Within r²SCAN, V_O + N near the interface of a-SiO$_2$ on a-InGaZnO$_4$ (model 2) (0.5 Å into the a-InGaZnO$_4$ from interface 1) (remark: one site in one model; includes a wider rearrangement of the stack; a lower structure may be missing; not checked against measurements) is found to have a reaction energy of passivation with N$_2$ as the atomic reservoir, E$_F$ at midgap of amorphous InGaZnO$_4$ (negative if exothermic) of 1.98 eV and an energy change on passivation from NH$_3$, evolving 3/2 H$_2$, with the Fermi level at midgap of amorphous InGaZnO$_4$ (exothermic < 0) of 2.97 eV.